DFT results

At the HSE06 level, Va_In in monoclinic InGaZnO4 in P2/m (with its cations ordered, on the In site with 6 O neighbours at a mean 2.19 Å, net spin 1 μB at charge 0 and 2 μB at charge -1, in a metastable form at charge 0) (remark: may be a broken-symmetry spin state; one charge is never the lowest (negative U); such energies were too low in their lab check) shows a classical (Franck-Condon) emission energy for radiative electron capture at charge 0 of 1.18 eV and an E_opt (vertical), hole photoionization to the valence band from charge 0 of 1.84 eV.